compound  space group  case  theory  remark  result
trigonal YTiCdSi$_2$  P3m1  -  PBEsol  -  cell volume per atom 20.6 Å³/atom
TaS2  -  Fe substituting for Ta in a sheet, 1 in 12  PBEsol  doubtful  substitution energy E$_{sub}$ 1.87 eV
trigonal Mg$_3$Zn$_3$S$_5$Se  P3m1  neutral Se antisite on the S site ($\mathrm{Se_{S}}$) (site 5 of 5), relative to the pure elements, supercell of 36 atoms  r2SCAN  -  E$_{form}$ 0.24 eV
orthorhombic Pt$_2$Pd$_4$Si$_3$  Amm2  Sb-for-Si substitution ($\mathrm{Sb_{Si}}$) (next to 5 Pd and 4 Pt), 16.7% Sb-doped  PBEsol  -  DOS near E$_F$ (about ±0.4 eV) 0.187 states/eV per atom